## CsAuP (Cmce)
r²SCAN+rVV10 results
formation energy from the elements: -0.6 eV/atom

## Bi2O3 (Pnma)
r²SCANh results
formation energy from the elements: -1.2 eV/atom
expt.: Bi2O3 (monoclinic, P21/c): formation enthalpy -574 kJ/mol (298 K)

## beta-LiPb (Pm-3m, cubic)
r2SCAN results
width of the photon-energy interval showing hyperbolic behaviour: 0.00 eV
metric chroma (C*): 1
color coordinate L*: 99
CIE a*: 0.00
b*: 1
minimum principal-axis plasma energy ħω_p,min: 9.57 eV

## CaScB₃O₇ (Cmm2, orthorhombic), temperature: 300
Boltzmann equation in r²SCAN results
isotropic average of the lattice thermal conductivity tensor at room temperature (Boltzmann transport, r2SCAN meta-GGA): 11.25 W m-1 K-1
κ_lat along the lowest-conductivity axis (T = 300 K, r²SCAN): 10.3 W m-1 K-1
lattice thermal conductivity anisotropy ratio κ_max/κ_min at room temperature (BTE, r2SCAN): 1.22
⟨Γ/ω⟩ (phonon BTE, r2SCAN, 300 K): 1.13 %
wave-like tunneling fraction of the lattice thermal conductivity at room temperature from the Boltzmann transport equation with r2SCAN: 6.28 %

## NiAs-type ScTe, spin-orbit: if heavy
the Boltzmann equation for a metal (on r²SCAN's electron-phonon coupling, with PBEsol's spin-orbit correction) results
phonon contribution to the electrical resistivity at room temperature at the r2SCAN level, with any spin-orbit coupling (SOC) correction included: 44.19 uOhm cm
phonon contribution to the resistivity at room temperature along the best-conducting axis: 28.45 uOhm cm
ratio of the resistivity along the least conductive direction to that along the most conductive: 2.15
electronic mean free path ℓ at room temperature from r²SCAN, with any spin–orbit coupling correction included: 4.8 nm
r2SCAN Drude scattering time τ of electrons at room temperature, including any SOC correction: 11.4 fs
r2SCAN square-wire resistivity ρ (w = 8 nm, T = 300 K, any SOC correction included): 38.6 uOhm cm

## Ge₂SbAs₃ (Pbam, orthorhombic)
r²SCAN+rVV10 results
volume per atom: 25 Å3/atom

## Ag2InGaTe2Se2 (P1)
strained cells' levels (r²SCAN, without spin-orbit coupling) results
hole deformation potential Ξ_h: 2.6 eV

## Li₂W₄O₈I₃Br₇ (P-1, triclinic), temperature: 300
Boltzmann equation in r²SCAN+rVV10 results
direction-averaged lattice thermal conductivity κ_L at room temperature from dispersion-corrected r2SCAN: 2.25 W m-1 K-1
⟨Γ/ω⟩ (phonon BTE, r2SCAN, 300 K): 6.90 %
wave-like tunneling fraction of the lattice thermal conductivity at room temperature from the Boltzmann transport equation with r2SCAN: 17.00 %

## LiSbSe₂ (100) surface (Fd-3m, cubic)
r2SCAN results
specific surface energy: 0.2 J/m²

## ThTeS (11-20) surface (R3m, rhombohedral)
r²SCAN+rVV10 results
specific surface energy: 0.9 J/m²

## cubic GeTe (210) surface (Fm-3m, cubic)
r²SCAN+rVV10 results
remark: perhaps lowered by a distortion
specific surface energy: 0.4 J/m²

## Sr₂ReC₂ (011) surface (Pnma, orthorhombic)
PBEsol results
workfunction: 1.6 eV

## Gd2W4O15 (P21/c)
r2SCAN results
remark: the magnetic order is undecided
largest atomic magnetic moment: 6.87 Bohr magnetons
spontaneous magnetization: 0.00 T
min(E_non-FM) − E_FM: 0.0 meV per magnetic atom

## In(TeO₃)Br (Pnma, orthorhombic)
r²SCAN+rVV10 results
net spin moment: 0.0 Bohr magnetons per atom

## alpha-NaSbS₂ (110) surface
r2SCAN results
specific surface energy: 0.2 J/m²

## Ni₅O₄(SO₄) (R-3m, rhombohedral)
r²SCAN+U results
net spin moment: 0.0 Bohr magnetons per atom